rock-salt PbTe by DFT-r2SCAN → vL (polycrystal) 3.104 km/s, vt (polycrystal) 1.814 km/s, Debye temperature from elastic constants 183.3 K [lab value: longitudinal speed of sound 2910 m/s (300 K, ultrasonic pulse-echo), transverse speed of sound 1610 m/s (rock-salt, ultrasonic), Debye temperature 128 K]
monoclinic K3NaAg2SbBi [Pm, No. 6] by DFT-PBEsol → vL (polycrystal) 2.686 km/s, vt (polycrystal) 1.460 km/s, Debye temperature from elastic constants 152.6 K
cubic radium strontium platinum oxide Ra2SrPtO6 [Fm-3m, No. 225] by PET-MAD-S 1.6 (machine-learned potential) → vL (polycrystal) 4.431 km/s, vt (polycrystal) 2.362 km/s, Debye temperature from elastic constants 309.9 K
cubic intermetallic VRuRhZn [F-43m, No. 216] by MACE-MPA-0 (machine-learned potential) → vL (polycrystal) 5.688 km/s, vt (polycrystal) 2.709 km/s, Debye temperature from elastic constants 379.9 K
monoclinic Rb2TeBrCl3I2 [Cm, No. 8] by DFT-PBEsol → vL (polycrystal) 2.051 km/s, vt (polycrystal) 1.097 km/s, Debye temperature from elastic constants 111.3 K
Co6BSn2 [Fm-3m] by MACE-MPA-0 (machine-learned potential) → vL (polycrystal) 5.350 km/s, vt (polycrystal) 2.690 km/s, Debye temperature from elastic constants 391.7 K
CsBaIrH6 [F-43m] by MACE-MPA-0 (machine-learned potential) → vL (polycrystal) 3.138 km/s, vt (polycrystal) 1.317 km/s, Debye temperature from elastic constants 173.8 K
Sc3RuGa2AlZn2 [Amm2] by DFT-PBEsol → vL (polycrystal) 5.196 km/s, vt (polycrystal) 2.687 km/s, Debye temperature from elastic constants 348.1 K
monoclinic hafnium titanium rhodium silicide HfTi3Rh4Si4 [Pm, No. 6] by DFT-PBEsol → vL (polycrystal) 6.450 km/s, vt (polycrystal) 3.515 km/s, Debye temperature from elastic constants 479.2 K
monoclinic intermetallic FePtNi [C2, No. 5] by DFT-PBEsol → vL (polycrystal) 5.038 km/s, vt (polycrystal) 2.539 km/s, Debye temperature from elastic constants 365.8 K
monoclinic intermetallic MnAu2Ag6 [C2/m, No. 12] by DFT-PBEsol → vL (polycrystal) 3.790 km/s, vt (polycrystal) 1.702 km/s, Debye temperature from elastic constants 224.6 K
monoclinic cesium rubidium palladium selenide CsRb3Pd2Se4 [Cm, No. 8] by DFT-PBEsol → vL (polycrystal) 3.000 km/s, vt (polycrystal) 1.591 km/s, Debye temperature from elastic constants 171.7 K
InAl5Sb2As4 [Pm] by PET-MAD-S 1.6 (machine-learned potential) → vL (polycrystal) 4.897 km/s, vt (polycrystal) 2.746 km/s, Debye temperature from elastic constants 307.5 K
Be2GeSiAs3P [P1] by DFT-PBEsol → vL (polycrystal) 6.197 km/s, vt (polycrystal) 3.731 km/s, Debye temperature from elastic constants 463.0 K
Li2SiGe3As6 [P1] by DFT-PBEsol → vL (polycrystal) 4.229 km/s, vt (polycrystal) 2.261 km/s, Debye temperature from elastic constants 266.6 K
triclinic TlHgInBr3Cl3 [P1, No. 1] by DFT-r2SCAN (remark: doubtful: two programs disagree under PBEsol) → vL (polycrystal) 2.061 km/s
cubic CsLiSeO4 [F-43m, No. 216] by MACE-MPA-0 (machine-learned potential) → vL (polycrystal) 3.654 km/s, vt (polycrystal) 1.955 km/s, Debye temperature from elastic constants 238.5 K
Ga2Al3P4As [Imm2] by DFT-PBEsol → vL (polycrystal) 6.589 km/s, vt (polycrystal) 3.741 km/s, Debye temperature from elastic constants 450.4 K
orthorhombic nickel silicide Ni5Si [Cmmm, No. 65] by DFT-PBEsol → vL (polycrystal) 6.467 km/s, vt (polycrystal) 3.277 km/s, Debye temperature from elastic constants 501.8 K
cubic intermetallic WMo2Cr [F-43m, No. 216] by MACE-MPA-0 (machine-learned potential) → vL (polycrystal) 6.356 km/s, vt (polycrystal) 3.141 km/s, Debye temperature from elastic constants 427.5 K
cubic strontium oxide Sr4O3 [P-43m, No. 215] by MACE-MPA-0 (machine-learned potential) → vL (polycrystal) 3.762 km/s, vt (polycrystal) 2.090 km/s, Debye temperature from elastic constants 228.6 K
monoclinic Na6CrFeSi2C2O14 [Pm, No. 6] by DFT-PBEsol (remark: not the ground state) → vL (polycrystal) 6.090 km/s, vt (polycrystal) 3.095 km/s, Debye temperature from elastic constants 456.8 K
monoclinic In6AlGaAs2Sb6 [Cm, No. 8] by PET-MAD-S 1.6 (machine-learned potential) → vL (polycrystal) 3.752 km/s, vt (polycrystal) 2.031 km/s, Debye temperature from elastic constants 212.9 K
cubic Mg8SiSn3 [Pm-3m, No. 221] by PET-OMat-S (machine-learned potential) → vL (polycrystal) 4.970 km/s, vt (polycrystal) 2.869 km/s, Debye temperature from elastic constants 324.1 K
orthorhombic intermetallic Nb6Ag3Hg [Amm2, No. 38] by DFT-PBEsol → vL (polycrystal) 4.848 km/s, vt (polycrystal) 2.434 km/s, Debye temperature from elastic constants 313.1 K
tetragonal intermetallic Zr6In4AlGa [I4/mmm, No. 139] by DFT-PBEsol → vL (polycrystal) 4.802 km/s, vt (polycrystal) 2.590 km/s, Debye temperature from elastic constants 315.4 K
rhombohedral intermetallic CoCu [R-3m, No. 166] by DFT-PBEsol → vL (polycrystal) 5.846 km/s, vt (polycrystal) 3.076 km/s, Debye temperature from elastic constants 462.6 K
tetragonal intermetallic CrCoIr2 [P4/mmm, No. 123] by DFT-PBEsol → vL (polycrystal) 6.001 km/s, vt (polycrystal) 3.568 km/s, Debye temperature from elastic constants 507.5 K
monoclinic aluminum gallium oxide Al3GaO4 [C2, No. 5] by DFT-PBEsol → vL (polycrystal) 7.073 km/s, vt (polycrystal) 3.997 km/s, Debye temperature from elastic constants 565.5 K
NaCl-type YBi by PET-OMat-S (machine-learned potential) → vL (polycrystal) 3.329 km/s, vt (polycrystal) 1.833 km/s, Debye temperature from elastic constants 191.8 K
Fr2Li2ZnHgSe4 [C222] by DFT-PBEsol → vL (polycrystal) 2.788 km/s, vt (polycrystal) 1.635 km/s, Debye temperature from elastic constants 180.1 K
cubic potassium mercury thallium telluride KHgTlTe [F-43m, No. 216] by PET-MAD-S 1.6 (machine-learned potential) → vL (polycrystal) 1.793 km/s, vt (polycrystal) 0.539 km/s, Debye temperature from elastic constants 56.43 K